Computed values

Crystal	System	Theory	Remark	Result
clean Ru(0001) surface	Mo(C6H6)2 adsorbed, cell footprint 1.01 nm², gas pressure set to 10 Pa	transition-state theory on r2SCAN+rVV10	a structure isn't fully relaxed; crowded by its periodic images; the adsorbed molecule has a nearly broken bond	log10 of the equilibrium fractional coverage by the intact molecule, ignoring reactions (250 °C) 0.0
amorphous SiO2 with 4.1 OH/nm²	MoO2Cl2 adsorbed on a full inhibitor layer of tris(dimethylamino)(methyl)silane (bound by SiMe(NMe2)3 + H* → SiC5H15N2* + C2H7N; 1.4 per nm²), less one molecule per cell,, cell footprint 1.45 nm², gas pressure set to 10 Pa	transition-state theory on HSE06-D3(BJ)//r2SCAN+rVV10	not checked against measurements; one patch of a glass that a learned potential made; the slab has a lower form; with estimated vibrations	log10 of the equilibrium fractional coverage by the intact molecule, ignoring reactions (400 °C) -6.9
clean Mo(110) surface	MoCl5 adsorbed on a full inhibitor layer of C6H6 (bound by C6H6 → C6H5* + ½ H2; 2.6 per nm²), cell footprint 1.54 nm², gas pressure set to 10 Pa	transition-state theory on rev-vdW-DF2//r2SCAN+rVV10	not checked against measurements; the adsorbed precursor is ionized, so this holds only at about one per cell; with estimated vibrations	log10 of the equilibrium fractional coverage by the intact molecule, ignoring reactions (400 °C) -3.0
amorphous Al2O3 with 7.2 OH/nm²	Mo(CO)6 adsorbed on a full inhibitor layer of (dimethylamino)trimethylsilane (bound by SiMe3(NMe2) + H* → SiC3H9* + C2H7N; 2.7 per nm²), cell footprint 1.11 nm², gas pressure set to 10 Pa	transition-state theory on HSE06-D3(BJ)//r2SCAN+rVV10	not checked against measurements; one patch of a glass that a learned potential made; the slab has a lower form; with estimated vibrations	log10 of the equilibrium fractional coverage by the intact molecule, ignoring reactions (250 °C) -6.5
clean W(110) surface	tetrakis(ethylmethylamido)hafnium adsorbed on a full inhibitor layer of bis(dimethylamino)dimethylsilane (bound by SiMe2(NMe2)2 → SiC4H12N* + C2H6N*; 1.3 per nm²), cell footprint 1.48 nm², gas pressure set to 10 Pa	transition-state theory on rev-vdW-DF2//r2SCAN+rVV10	not checked against measurements; with estimated vibrations	log10 of the equilibrium fractional coverage by the intact molecule, ignoring reactions (250 °C) -10.5
OH-covered Cu2O(100) (5.6 bridging OH per nm²), a model for native Cu oxide	tetrakis(dimethylamido)titanium adsorbed, cell footprint 1.43 nm², gas pressure set to 10 Pa	transition-state theory on rev-vdW-DF2//r2SCAN+rVV10	not checked against measurements	log10 of the equilibrium fractional coverage by the intact molecule, ignoring reactions (250 °C) -6.8
clean Cu(111) surface	hexamethyldisilazane adsorbed, cell footprint 0.88 nm², gas pressure set to 10 Pa	transition-state theory on r2SCAN+rVV10	crowded by its periodic images	log10 of the equilibrium fractional coverage by the intact molecule, ignoring reactions (250 °C) -4.6
a-Si3N4 with an areal density of 4.3 per nm² for NH2 and 4.3 per nm² for NH	(2,4-dimethylpentadienyl)(ethylcyclopentadienyl)ruthenium adsorbed on a full inhibitor layer of butanal (bound by butanal → C4H8O*; 0.9 per nm²), cell footprint 1.16 nm², gas pressure set to 10 Pa	transition-state theory on HSE06-D3(BJ)//r2SCAN+rVV10	not checked against measurements; crowded by its periodic images; one patch of a glass that a learned potential made; the slab has a lower form; with estimated vibrations	log10 of the equilibrium fractional coverage by the intact molecule, ignoring reactions (250 °C) -4.6
amorphous HfO2 with 6.7 OH/nm²	tetrakis(dimethylamido)hafnium adsorbed on a full inhibitor layer of iodoethane (bound by EtI → C2H5* + I*; 1.7 per nm²), cell footprint 1.19 nm², gas pressure set to 10 Pa	transition-state theory on HSE06-D3(BJ)//r2SCAN+rVV10	not checked against measurements; crowded by its periodic images; one patch of a glass that a learned potential made; with estimated vibrations	log10 of the equilibrium fractional coverage by the intact molecule, ignoring reactions (250 °C) -13.6
amorphous TiO2 with 4.1 OH/nm²	(benzene)(1,3-cyclohexadiene)ruthenium adsorbed, cell footprint 1.46 nm², gas pressure set to 10 Pa	transition-state theory on r2SCAN+rVV10	not checked against measurements; one patch of a glass that a learned potential made	log10 of the equilibrium fractional coverage by the intact molecule, ignoring reactions (250 °C) -4.1
bare TiN(100)	p-toluidine adsorbed, 1.16 nm² cell, gas at 10 Pa	transition-state theory on rev-vdW-DF2//r2SCAN+rVV10	not checked against measurements	log10 of the equilibrium fractional coverage by the intact molecule, ignoring reactions (250 °C) -2.4